Calculated properties

Formula & Method & Remark & Migration activation energy E$_m$ of the H interstitial along [1$\bar{1}$0] [eV] & Migration activation energy E$_m$ of the H interstitial along [33$\bar{2}$] [eV] \\
\hline
H diffusion along the Σ11 (113)[1-10] symmetric tilt grain boundary in bcc Mo & r2SCAN meta-GGA & this method missed its lab check & 0.31 & 1.16 \\